{"compound": "AsH3 adsorbed on bare W(110)", "system": "coverage 0.88 per nm², intact", "method": "r2SCAN+rVV10", "remark": "at best metastable, as a reacted form is lower in r2SCAN+rVV10", "length of the shortest adsorbate-to-surface As-W bond [angstrom]": 2.59, "largest change in As-H bond length on adsorption [angstrom]": -0.006}